compound, space group, system, functional, remark, result, experimental value
gaseous NiOI, -, name: iodooxonickel, ωB97M-V//ωB97X-D3(BJ), -, change in the anion's energy on relaxing from the neutral's geometry -0.03 eV, -
gas-phase reaction AsH2(tBu) + H2O → AsH(tBu)(OH) + H2, -, -, transition-state theory on CCSD(T)//PBE0-D3(BJ), not checked against measurements; the barrier from the reactants' complex may be much higher, log10 of the rate per molecule in s⁻¹ under 100 Pa of the co-reactant (200 °C) -24.5; log10 of the rate per molecule in s⁻¹ under 100 Pa of the co-reactant (300 °C) -19.8; log10 of the rate per molecule in s⁻¹ under 100 Pa of the co-reactant (400 °C) -16.5, -
aqueous complex formation ([Ru(H2O)6]^2+ + C3H2O4^2- = [Ru(C3H2O4)(H2O)4] + 2 H2O), -, "ligand, in any protonation state: malonate", PBE0-D3(BJ)/SMD//B3LYP-D4 with no outer waters, the same calculation in ωB97M-V/SMD missed its lab check; the method's mean absolute error on like measurements is 8.8 log units, log10 of the binding constant at 25 °C 16.4, -
a-InGaZnO4 model prepared by cooling at 3 K/ps, -, "O atom (bonded to 2 In and 1 Ga; to 2 In, 1 Ga and 1 Zn without the defect; 3.67 Å from the defect) at an O vacancy (charge +2; the missing O was bonded to 2 Ga and 1 Zn; nearest metals Ga at 1.9 Å, Zn at 1.9 Å, Ga at 2.0 Å, Zn at 3.2 Å and Zn at 3.3 Å)", LAK on r2SCAN geometries, such values missed their lab check; a learned potential made the glass, quadrupole coupling C_Q of ¹⁷O 4.04 MHz, -
the gas-phase dissociative ionization e⁻ + MoCl3(OMe) → MoCl3⁺ + OCH3 + 2 e⁻, -, -, r2SCAN-D4//ωB97X-D3(BJ), not checked against measurements, thermochemical threshold energy at 0 K 12.09 eV, -
Al(C2H5)(CH3) adsorbed on Al-terminated Al3Ta(110), -, -, RPBE//rev-vdW-DF2, the same calculation in rev-vdW-DF2 missed its lab check, "formation energy (against Al(s), CH4(g) and H2(g)) 2.24 eV", -
cubic gallium phosphide, -, "gallium vacancy defect (v(Ga)), charge -1, spin 1, about C3v symmetry, nucleus: P with 4 Ga at 2.36 to 2.37 Å, 3.91 Å from the atom with the most spin, mean of 3 alike", PBEsol on HSE06 geometries, -, net spin on the atom (in its Voronoi cell) 0.031 electrons, -
initially clean Mo(110) after adsorption of 14.3 H atoms per nm², -, 0.84 nm^2 surface supercell, r2SCAN+rVV10, from a provisional projection, mean H-Mo ICOHP (added H bonded to 3 Mo) -1.59 eV; mean H-Mo bond order ICOBI (added H bonded to 3 Mo) 0.23, -
reaction SiH3Cl(g) → 3/4 Si(s) + 1/4 SiCl4(g) + 3/2 H2(g), -, -, r2SCAN+rVV10//rev-vdW-DF2, not checked against measurements, electronic reaction energy -0.18 eV; reaction free energy with each gas at 1 bar (200 °C) -0.50 eV; reaction free energy with each gas at 1 bar (300 °C) -0.56 eV; reaction free energy with each gas at 1 bar (400 °C) -0.62 eV, -
monoclinic HfO2, P21/c, "P on O's site, in its lowest form at each charge", DD-r2SCAN, not checked against measurements, "relaxation volume (charge +1, Fermi level at the valence band top) 6.7 Å³; relaxation volume (charge +1, Fermi level at the conduction band bottom) 8.0 Å³; slope of the formation energy with tensile biaxial strain in the (001) plane (charge +1, Fermi level at the valence band top) -267 meV/%; slope of the formation energy with tensile strain under uniaxial stress along [100] (charge +1, Fermi level at the valence band top) -44 meV/%", -
clean RuAl(110) surface, -, "F atom (bonded to Al and Ru of the surface) of reacted WF6 (split into F4W (on Al and Ru) and 2 × F (on Al and Ru)), surface concentration Γ = 1.00 nm⁻²", PBEsol ΔSCF on r2SCAN+rVV10 geometries, "its lab check passed, but had no case like this; other products may be lower", "core-level F 1s binding energy (from the Fermi level, calibrated to one measured line) 684.28 eV", -
monoclinic tungsten tetrachloride, "C2/m, No. 12", -, rev-vdW-DF2, not checked against measurements; has imaginary modes, formation energy -1.0 eV/atom, formation enthalpy -443.5 kJ/mol